DFT results

Crystal	Symmetry	Functional	Result
Sr3Mg2As4	C2/m, #12	r2SCAN+rVV10	mean Bader charge on strontium atoms 1.42 e; mean Bader charge on magnesium atoms 1.57 e; mean Bader charge on arsenic atoms -1.85 e
BaAg10Zn2	Fmmm, #69	r2SCAN meta-GGA	mean Bader charge on barium atoms 1.29 e; mean Bader charge on silver atoms -0.17 e; mean Bader charge on zinc atoms 0.18 e
Tl2USnSe4	P2/m, #10	r2SCAN+rVV10	mean Bader charge on thallium atoms 0.55 e; mean Bader charge on uranium atoms 1.93 e; mean Bader charge on tin atoms 0.96 e; mean Bader charge on selenium atoms -1.00 e
Na3Ce2MnSe6	C2/m, #12	r2SCAN+rVV10	mean Bader charge on sodium atoms 0.86 e; mean Bader charge on cerium atoms 1.85 e; mean Bader charge on manganese atoms 1.21 e; mean Bader charge on selenium atoms -1.25 e